DFT results

Crystal & Symmetry & Case & Functional & Result \\
\hline
CrRu2ZnGa & Pmmn & 2 + 2 superlattice & MACE-MPA-0 (machine-learned potential) & shear modulus (Hill average) 73.46 GPa; Young's modulus (Hill average) 194.3 GPa; Poisson's ratio (Hill average) 0.323; longitudinal speed of sound in a polycrystal 5.452 km/s; transverse speed of sound in a polycrystal 2.789 km/s; elastic Debye temperature 388.9 K \\
AuCu2PdSn2 & P4/nmm & periodic 2/2 multilayer & MACE-MPA-0 (machine-learned potential) & shear modulus (Hill average) 22.88 GPa; Young's modulus (Hill average) 63.17 GPa; Poisson's ratio (Hill average) 0.381; longitudinal speed of sound in a polycrystal 3.402 km/s; transverse speed of sound in a polycrystal 1.494 km/s; elastic Debye temperature 191.5 K \\
Ca2SiGeO6 & R-3m & 2 + 2 superlattice & rigid-ion Morse (force field) & shear modulus (Hill average) 117.4 GPa; Young's modulus (Hill average) 299.9 GPa; Poisson's ratio (Hill average) 0.277; longitudinal speed of sound in a polycrystal 9.135 km/s; transverse speed of sound in a polycrystal 5.076 km/s; elastic Debye temperature 779.0 K \\
CoRuScTi & P4mm & - & SevenNet-l3i5 (machine-learned potential) & shear modulus (Hill average) 48.22 GPa; Young's modulus (Hill average) 133.5 GPa; elastic constant C11 297.8 GPa; elastic constant C12 144.6 GPa; elastic constant C13 141.8 GPa; elastic constant C33 281.4 GPa \\
AuCdTi2 & Pmm2 & periodic 3/3 multilayer & MACE-MPA-0 (machine-learned potential) & shear modulus (Hill average) 42.87 GPa; Young's modulus (Hill average) 114.3 GPa; Poisson's ratio (Hill average) 0.333; longitudinal speed of sound in a polycrystal 4.245 km/s; transverse speed of sound in a polycrystal 2.124 km/s; elastic Debye temperature 272.2 K \\
V10PtRh & Pmma & 2 + 2 superlattice & PET-OMat-S (machine-learned potential) & shear modulus (Hill average) 71.86 GPa; Young's modulus (Hill average) 192.4 GPa; Poisson's ratio (Hill average) 0.339; longitudinal speed of sound in a polycrystal 5.977 km/s; transverse speed of sound in a polycrystal 2.951 km/s; elastic Debye temperature 413.8 K \\
ordered Si0.5Sn0.25Ge0.25 & P-4m2 & periodic 1/1 multilayer & GFN1-xTB (tight binding) & shear modulus (Hill average) 25.75 GPa; Young's modulus (Hill average) 69.23 GPa; Poisson's ratio (Hill average) 0.344; Vickers hardness (empirical estimate) 3.888 GPa; longitudinal speed of sound in a polycrystal 5.130 km/s; transverse speed of sound in a polycrystal 2.501 km/s \\
FeGaIrTi & F-43m & - & PET-OMat-S (machine-learned potential) & shear modulus (Hill average) 100.6 GPa; Young's modulus (Hill average) 258.5 GPa; elastic constant C11 317.9 GPa; elastic constant C12 141.0 GPa; elastic constant C44 109.7 GPa; Poisson's ratio (Hill average) 0.284 \\
AlCoNiRu & P4/mmm & periodic 2/2 multilayer & SevenNet-0 (machine-learned potential) & shear modulus (Hill average) 52.87 GPa; Young's modulus (Hill average) 145.5 GPa; Poisson's ratio (Hill average) 0.376; longitudinal speed of sound in a polycrystal 5.641 km/s; transverse speed of sound in a polycrystal 2.518 km/s; elastic Debye temperature 367.1 K \\
AlCo2FeGaHfIr2 & P-4m2 & periodic 1/1 multilayer & MACE-MPA-0 (machine-learned potential) & shear modulus (Hill average) 69.42 GPa; Young's modulus (Hill average) 187.7 GPa; elastic constant C11 328.3 GPa; elastic constant C12 108.0 GPa; elastic constant C13 192.7 GPa; elastic constant C33 251.9 GPa \\
In2AsP & P4/nmm & 2 + 2 superlattice & MACE-MPA-0 (machine-learned potential) & shear modulus (Hill average) 30.08 GPa; Young's modulus (Hill average) 79.01 GPa; Poisson's ratio (Hill average) 0.313; longitudinal speed of sound in a polycrystal 4.204 km/s; transverse speed of sound in a polycrystal 2.192 km/s; elastic Debye temperature 259.6 K \\
AuPdPtTi & I-4m2 & - & SevenNet-l3i5 (machine-learned potential) & shear modulus (Hill average) 46.66 GPa; Young's modulus (Hill average) 129.3 GPa; elastic constant C11 219.0 GPa; elastic constant C12 177.1 GPa; elastic constant C13 164.4 GPa; elastic constant C33 250.2 GPa \\